DFT-r2SCAN gives a Cd-for-Ni substitution (CdNi) in NiBiF6 (space group R-3, No. 148) (1 of 4 replaced) (remark: doubtful: the cells may differ in a second way, such as a distortion that only some of them made, so their differences needn't come from the stated change) a substitution energy of -0.09 eV. HISS predicts that a (11-20)-oriented ScKS2 surface (space group R-3m, No. 166) (9.5 Å thick film) has a calculated energy gap of 3.23 eV.